In3Al5N6P2 (space group P3m1), neutral Al vacancy (site 1 of 5), 64-atom cell; r2SCAN+D3(BJ); density of electronic states g(E) within roughly 0.4 eV on either side of the Fermi level: 0.137 states/eV per atom
MnCd6 (space group Cmcm); r²SCAN; cell volume per atom: 21 Å³ per atom
TaPt₄Zn₃ (space group P4/mmm, no. 123), Ga_Zn (site 2 of 2), 16.7% Ga doping; optB88-vdW; density of electronic states g(E) within roughly 0.4 eV on either side of the Fermi level: 0.357 states/eV per atom
Hf₂GeAs₃ (space group P4̄m2, no. 115); AM05; density of electronic states g(E) within roughly 0.4 eV on either side of the Fermi level: 0.313 states/eV per atom